ZnHg4Se2Te3 (space group I-4m2) was studied in LDA, where its lowest optical phonon frequency at Γ (imaginary shown as negative) equals 22.95 1/cm. Ca2HfSc3Ir4 (space group C222) was studied in MACE-MPA-0 (machine-learned potential), where its lowest optical phonon frequency at Γ (imaginary shown as negative) equals 45.87 1/cm. Within MACE-MPA-0 (machine-learned potential), CoAl2Sn2 (space group C2/m, No. 12) is found to have a lowest optical phonon frequency at Γ (imaginary shown as negative) of 59.73 1/cm. CoNiCu (space group P3m1, No. 156) was studied in EAM (force field), where its lowest optical phonon frequency at Γ (imaginary shown as negative) equals 108.1 1/cm. Within MACE-MPA-0 (machine-learned potential), Ca3TaTi2O9 (space group P-3m1, No. 164) is found to have a lowest optical phonon frequency at Γ (imaginary shown as negative) of -143.6 1/cm. Rb2FeSe2 (space group Ibam, No. 72) was studied in PBEsol, where its lowest optical phonon frequency at Γ (imaginary shown as negative) equals 52.63 1/cm. SrAg4Sb4 (space group I4/m, No. 87) was studied in PET-OMAD-S (machine-learned potential), where its lowest optical phonon frequency at Γ (imaginary shown as negative) equals 37.55 1/cm. Within PET-OMat-S (machine-learned potential), Fe7InN2 (space group Fm-3m) is found to have a lowest optical phonon frequency at Γ (imaginary shown as negative) of 98.41 1/cm. Within MACE-MPA-0 (machine-learned potential), Hf5Ga2Si3 (space group R-3m, No. 166) is found to have a lowest optical phonon frequency at Γ (imaginary shown as negative) of 50.64 1/cm. Fe5Tl (space group P4/mmm, No. 123) was studied in PET-OMat-S (machine-learned potential), where its lowest optical phonon frequency at Γ (imaginary shown as negative) equals 72.12 1/cm. Within Stillinger-Weber (force field), Cd3HgSSe3 (space group P3m1, No. 156) is found to have a lowest optical phonon frequency at Γ (imaginary shown as negative) of 43.62 1/cm. Within SevenNet-0 (machine-learned potential), CrTiNbN3 (space group P3m1) is found to have a lowest optical phonon frequency at Γ (imaginary shown as negative) of 89.07 1/cm. Within PET-OMat-S (machine-learned potential), FeCoGa (space group P3m1, No. 156) is found to have a lowest optical phonon frequency at Γ (imaginary shown as negative) of 154.0 1/cm. C17H13F3O5S (space group P-1, No. 2) (at 2 GPa) was studied in rVV10, where its lowest optical phonon frequency at Γ (imaginary shown as negative) equals 28.63 1/cm. beta-Li3PO4 (space group Pmn21) (-3% uniaxial strain along [100], other dimensions held) was studied in PBEsol, where its lowest optical phonon frequency at Γ (imaginary shown as negative) equals 152.6 1/cm, its average electronic part of the relative permittivity equals 2.593 and its directionally averaged long-wavelength refractive index equals 1.610. Experimentally, unstrained Li3PO4 (lithiophosphate, Pmn21) has a refractive index of 1.55 (at 589 nm, least principal value). Within r2SCAN, Hf3ZrO8 (space group Amm2, No. 38) (biaxially strained by +1% in the (001) plane) is found to have a lowest optical phonon frequency at Γ (imaginary shown as negative) of 31.37 1/cm, an average electronic part of the relative permittivity of 4.826 and a directionally averaged long-wavelength refractive index of 2.197.